Calculations on a H interstitial defect (H$_{\mathrm{i}}$) in GeInO$_3$ (P$\bar{3}$1m, trigonal) (in the growth regime where the defect forms most readily) with r²SCAN with HSE06 band edges yield a formation energy in the +1 charge state with the Fermi level at the valence band maximum of -1.22 eV and a formation energy in the 0 charge state with the Fermi level at the valence band maximum of 1.47 eV.
Calculations on Mg on Zn's site in Mg2ZnO3 (P-3m1) (in the growth that favours it most) with r²SCAN with HSE06 band edges (remark: Its formation energy is below zero at every Fermi level, so either the crystal takes up this defect in bulk, or a competing phase that would limit it isn't listed) yield a formation energy in the 0 charge state with the Fermi level at the valence band maximum of -0.33 eV.
With r²SCAN with HSE06 band edges, we obtain for a H interstitial defect (H$_{\mathrm{i}}$) in BF$_2$KO (P2$_1$/c, monoclinic) (in the growth regime where the defect forms most readily) a formation energy in the +1 charge state with the Fermi level at the valence band maximum of -2.08 eV, a formation energy in the 0 charge state with the Fermi level at the valence band maximum of 3.16 eV and a formation energy in the -1 charge state with the Fermi level at the valence band maximum of 7.29 eV.
With r²SCAN with HSE06 band edges, we obtain for O vacancy in BaIn2O4 (P21/m) (site 2e at 0.64 0.25 0.07, in the growth that favours it most) (remark: further charges may be stable) a formation energy in the +2 charge state with the Fermi level at the valence band maximum of -4.12 eV, a formation energy in the +1 charge state with the Fermi level at the valence band maximum of -1.49 eV and a formation energy in the 0 charge state with the Fermi level at the valence band maximum of 1.32 eV.